{"compound": "RbVO3", "space_group": "Pbcm", "system": "(010) surface, 5.7 Å film", "method": "PET-OMAD-S (machine-learned potential)", "surface energy σ [J/m2]": 0.2}
{"compound": "(11-20)-oriented Sc2GeTe surface", "space_group": "R3m", "system": "thickness t = 4.0 Å", "method": "PBEsol", "surface energy σ [J/m2]": 1.1}
{"compound": "Ag2In3", "space_group": "P4/mbm", "system": "(100) surface, 7.5 Å film", "method": "mBEEF", "remark": "doubtful: it includes the strain energy of another functional's geometry", "surface energy σ [J/m2]": 0.4}
{"compound": "(100)-oriented NpAsS surface", "space_group": "P4/nmm", "system": "thickness t = 3.8 Å", "method": "PET-OMat-S (machine-learned potential)", "surface energy σ [J/m2]": 0.8}
{"compound": "(110)-oriented La5Au surface", "space_group": "P4/mmm", "system": "thickness t = 7.9 Å", "method": "PBEsol", "surface energy σ [J/m2]": 0.8}
{"compound": "Ba9In4", "space_group": "I4/m", "system": "(101) surface, 10.8 Å film", "method": "PBEsol", "surface energy σ [J/m2]": 0.4}
{"compound": "Ra2Si", "space_group": "Fm-3m", "system": "(311) surface, 9.7 Å film", "method": "HSE06", "remark": "doubtful: it includes the strain energy of another functional's geometry", "surface energy σ [J/m2]": 0.4}
{"compound": "(100)-oriented NbIr surface", "space_group": "Pmma", "system": "thickness t = 13.7 Å", "method": "r²SCAN+SOC", "remark": "doubtful: it includes the strain energy of another functional's geometry", "surface energy σ [J/m2]": 2.3}
{"compound": "(100)-oriented Nb5Sn surface", "space_group": "Cmmm", "system": "thickness t = 4.6 Å", "method": "HSE06", "remark": "doubtful: it includes the strain energy of another functional's geometry", "surface energy σ [J/m2]": 2.1}
{"compound": "(101)-oriented VIr2 surface", "space_group": "I4_1/amd", "system": "thickness t = 7.4 Å", "method": "LDA", "remark": "doubtful: it includes the strain energy of another functional's geometry", "surface energy σ [J/m2]": 3.9}
{"compound": "TaIrGe", "space_group": "F-43m", "system": "(110) surface, 10.5 Å film", "method": "r²SCAN+D3(BJ)", "surface energy σ [J/m2]": 2.9}
{"compound": "(001)-oriented Ta6Nb5 surface", "space_group": "C2/m", "system": "thickness t = 18.5 Å", "method": "PET-OMAD-S (machine-learned potential)", "surface energy σ [J/m2]": 2.6}
{"compound": "(10-10)-oriented Zr3Ti3SiAs2 surface", "space_group": "P-62m", "system": "thickness t = 6.0 Å", "method": "r²SCAN+SOC", "remark": "doubtful: it includes the strain energy of another functional's geometry", "surface energy σ [J/m2]": 2.0}
{"compound": "RuB (ruthenium monoboride)", "space_group": "Immm", "system": "(100) slab, thickness t = 8.7 Å", "method": "GAM", "remark": "doubtful: it includes the strain energy of another functional's geometry", "surface energy σ [J/m2]": 2.6}
{"compound": "(100)-oriented BaMgO2 surface", "space_group": "P4/nmm", "system": "thickness t = 9.8 Å", "method": "PBEsol+D3", "remark": "doubtful: it includes the strain energy of another functional's geometry", "surface energy σ [J/m2]": 1.2}
{"compound": "(010)-oriented CoNiB surface", "space_group": "Fdd2", "system": "thickness t = 6.9 Å", "method": "HSEsol", "remark": "doubtful: it includes the strain energy of another functional's geometry", "surface energy σ [J/m2]": 2.6}
{"compound": "Hf2Zr3C2N3", "space_group": "I4/mmm", "system": "(110) surface, 9.2 Å film", "method": "r²SCAN+SOC", "remark": "doubtful: it includes the strain energy of another functional's geometry", "surface energy σ [J/m2]": 1.6}
{"compound": "AgZnPO4 (silver zinc phosphate)", "space_group": "I-4", "system": "(100) slab, thickness t = 7.7 Å", "method": "PBEsol", "surface energy σ [J/m2]": 0.5}
{"compound": "(110)-oriented RuCo2Al surface", "space_group": "Fm-3m", "system": "thickness t = 4.1 Å", "method": "PET-OMat-S (machine-learned potential)", "surface energy σ [J/m2]": 2.0}
{"compound": "(100)-oriented Hf5TiN5 surface", "space_group": "C2/m", "system": "thickness t = 14.1 Å", "method": "r²SCAN+SOC", "remark": "doubtful: it includes the strain energy of another functional's geometry", "surface energy σ [J/m2]": 3.0}
{"compound": "(100)-oriented KLaNb2O6 surface", "space_group": "I-42m", "system": "thickness t = 5.6 Å", "method": "r2SCAN", "surface energy σ [J/m2]": 1.3}
{"compound": "MoSi2-type Au2Al", "space_group": "I4/mmm", "system": "(101) surface, 6.2 Å film", "method": "EAM (force field)", "surface energy σ [J/m2]": 1.1}
{"compound": "(110)-oriented Rh5Cu surface", "space_group": "C2/m", "system": "thickness t = 13.6 Å", "method": "AM05", "remark": "doubtful: it includes the strain energy of another functional's geometry", "surface energy σ [J/m2]": 2.9}
{"compound": "(11-20)-oriented Ga2AlB2As5 surface", "space_group": "R3m", "system": "thickness t = 7.5 Å", "method": "LDA", "remark": "doubtful: it includes the strain energy of another functional's geometry", "surface energy σ [J/m2]": 0.7}